Computed values

BaZnF5 in C2/c by DFT (r2SCAN) → formation energy -2.83 eV per atom
tetragonal HfZrN2O in I4mm, no. 107 by RPA@r²SCAN → formation energy -2.22 eV per atom
cubic cadmium scandium oxide CdSc3O in Pm-3m, no. 221 by BLYP → formation energy -1.43 eV per atom
triclinic Zn3V2O8 (zinc orthovanadate) in P-1, no. 2 by MS0 (remark: doubtful: it includes the strain energy of another functional's geometry) → formation energy -2.02 eV per atom
trigonal RbFeO6Cl in P312, no. 149 by TM → formation energy -0.53 eV per atom
cubic Pt7Au intermetallic in Fm-3m, no. 225 by MS2 (remark: doubtful: it includes the strain energy of another functional's geometry) → formation energy 0.04 eV per atom
rhombohedral ordered Bi2S1.5Se0.5Te in R3m, no. 160 by PET-MAD-S 1.6+D3(BJ) (machine-learned potential) → formation energy -0.40 eV per atom
monoclinic rubidium sodium zinc sulfide RbNaZnS2 in C2/c, no. 15 by PET-OMat-S (machine-learned potential) → formation energy -1.02 eV per atom